Computed values

With r2SCAN+rVV10, we obtain for monoclinic Cl6 Na1 U1 in C2/m, monoclinic a heat of formation of -2.05 eV per atom.
Calculations on orthorhombic Al1 Fe1 Mn2 in Imm2, orthorhombic with DFT-r2SCAN yield a heat of formation of -0.16 eV per atom.
With r2SCAN+rVV10, we obtain for rhombohedral Mg2 Rh1 Zn3 in R-3m, rhombohedral a heat of formation of -0.38 eV per atom.
With r2SCAN+rVV10, we obtain for Cu3VTe3Se in R3m a heat of formation of -0.34 eV per atom.
With r2SCAN+rVV10, we obtain for orthorhombic Ir1 Si1 U1 in Pnma, orthorhombic a heat of formation of -0.81 eV per atom.
With r2SCAN+rVV10, we obtain for Hg7Cd24ZnSe32 in P-43m a heat of formation of -0.62 eV per atom.
With HSEsol, we obtain for cubic Ni3 Sb4 Zr3 in I-43d, cubic a heat of formation of -0.86 eV per atom.
With DFT-r2SCAN, we obtain for MgHf3N4 in R-3m a heat of formation of -1.80 eV per atom.